Simulation summary

GaAl3P4 [P-43m]
functional: HSE06@PBE
calculated band gap: 2.3 eV

Hf$_3$Zr$_2$TiCu$_6$ [Cmm2, orthorhombic], lattice parameters set to Hf$_3$Zr$_2$TiAg$_6$ values
functional: DFT-HSE06
calculated band gap: 0.0 eV